Simulation summary

| compound | symmetry | case | functional | remark | result |
|---|---|---|---|---|---|
| wurtzite GaN | P63mc | Mn on Ga's site next to a vacancy of Ga, charge -2, spin 3/2, about Cs symmetry, nucleus: Ga with 4 N at 1.94 to 1.95 Å, 3.2 Å from the atom with the most spin, mean of 2 alike, the lower in isotropic coupling's size of 2 such | DD-PBE0 on HSE06 geometries | may be spin-contaminated | e²qQ/h for ⁶⁹Ga -1.58 MHz; net spin within the atom's Voronoi cell 0.008 electrons |
| monoclinic gallium oxide | - | carbon atom occupying an oxygen lattice site (C_O), charge -1, spin 1/2, on the O site with 3 Ga at a mean 1.87 Å, about Cs symmetry, nucleus: Ga with 4 O at 1.84 to 1.85 Å, 3.36 Å from the atom with the most spin, mean of 2 alike | PBEsol on HSE06 geometries | the sign means little, as η is near 1 | e²qQ/h for ⁶⁹Ga -12.2 MHz |